DFT results

| crystal | method | remark | E_F − E_v at the interface [eV] |
|---|---|---|---|
| largely disordered AlMg/a-ZrO₂, with 4.5 O/nm² at the interface | r2SCAN with HSE06 band edges | a learned potential made the glass; doubtful | 4.391 |